Simulation summary

compound & case & method & remark & infrared intensity (per cell, field normal to the surface) [km/mol] \\
\hline
α-cristobalite SiO2(101) with 4.9 single silanols per nm² & band of the antisymmetric Si-Cl stretch of Cl bonded to Si (mixed with the skeletal bend at Si bonded to three Cl and O; 2 modes per cell) at the reacting site after the step Hf-O-H* + SiCl4 → Hf-O-SiCl3* + HCl (earlier: HfCl4 binds at O-H and loses Cl as HCl, then H2O replaces the grafted group's Cl with OH, releasing HCl (three times)), 1.6 nm² cell & DFT-PBEsol & not checked against measurements; a dipole slope is far from the other methods'; the product may have lower forms & 77 \\
(0001) face of beta-Si3N4 carrying 6.0 NH2 sites and 6.0 NH sites per nm² & band of the skeletal bend at C bonded to three C and Hf (mixed with the C-C stretch of CH3 bonded to C; skeletal bend at CH bonded to two C and Hf; the higher in wavenumber of 2 such; 4 modes per cell) at the reacting site after the step N-H* + Hf(MeCp)2Me(OMe) → N-Hf(MeCp)2(OMe)* + CH4, 1.5 nm² supercell & rev-vdW-DF2 & not checked against measurements; the product may have lower forms; less sure, as it couples to atoms that were held & 1.9 \\
hydroxylated monoclinic HfO2(-111), with 2.3 terminal OH and 2.3 bridging OH per nm² & band of the antisymmetric C-H stretch of CH3 bonded to O (6 modes per cell) at the reacting site after the step O-H* + Hf(OMe)4 → O-Hf(OMe)3* + MeOH, 1.3 nm² cell & rev-vdW-DF2 & not checked against measurements; the product may have lower forms & 17 \\
otherwise H-covered Si(001)-2×1 & band of the rock of GeH3 bonded to Ge (mixed with the rock of GeH3 bonded to Si; 2 modes per cell) at the reacting site after the step Ge2H6(g) → GeH3* + GeH3* (at neighbouring atoms of two dimers in one row (bare Si and bare Ge)), 2.4 nm² cell & r2SCAN+rVV10 & not checked against measurements; this method's intensities are noisy on Si and Ge, and weak ones by twofold or more; the product may have lower forms & 2.9 \\